Task: estimate the DFT-r2SCAN result for an O vacancy holding one H in amorphous Ga-Zn oxide (Ga:Zn = 1:5) (21 sampled sites that can trap electrons, Fermi level at the conduction band minimum) (remark: a learned potential made the glass; not checked against measurements).
Answer: percentage of sites whose stable charge state is +1 100 %

Task: estimate the DFT-r2SCAN result for a single H atom trapped in an O vacancy in amorphous InGaZnO4, cooled at 270 K/ps (sample of 23 electron-trapping sites, Fermi energy at the conduction band edge) (remark: a learned potential made the glass; not checked against measurements).
Answer: percentage of sites whose stable charge state is +1 100 %